Computed values

Ca2Ge [Fm-3m], interstitial Ge by r2SCAN with HSE06 band edges (remark: further charges may be stable) → transition level above valence band (+2/+1) 0.61 eV, transition level below conduction band (+2/+1) 0.42 eV, transition level above valence band (+1/0) 0.88 eV, transition level below conduction band (+1/0) 0.15 eV
ZnMo2O7 [P21], Mo on Zn's site by HSE06 → transition level above valence band (+4/+3) 1.59 eV, transition level below conduction band (+4/+3) 3.26 eV, transition level above valence band (+3/+2) 1.95 eV, transition level below conduction band (+3/+2) 2.90 eV, transition level above valence band (+2/+1) 2.62 eV, transition level below conduction band (+2/+1) 2.23 eV